formula, space group, system, theory, remark, electron affinity (EA) [eV], observed
(100) Al2AsBP2 surface, Imm2, slab thickness = 7.3 Å, r²SCAN, -, 4.54, -
(100) ordered PbS0.5Se0.5 surface, Pmn2_1, slab thickness = 6.4 Å, LDA, -, 4.24, -
(001) rutile titania surface, P4_2/mnm, slab thickness = 7.4 Å, r²SCAN, -, 4.00, "TiO2 (rutile, P42/mnm): electron affinity 3.9 eV (approximate)"
(110) MgPb4S6Sn surface, P2/m, slab thickness = 7.2 Å, GGA-PBEsol, -, 3.74, -
Pt4SeS7, -, sheet, WC, doubtful, 4.65, -
In4AlP5, R3m, "(11-20) surface, 8.2 Å film", LDA, -, 4.22, -
BiSbSeTe2, C2/m, "sheet, 1 layer", HSE06@PBE, -, 4.15, -
alpha-Sn, Fd-3m, "(111) surface, 15.1 Å film, hydrogen-capped", GGA-PBE, -, 4.44, -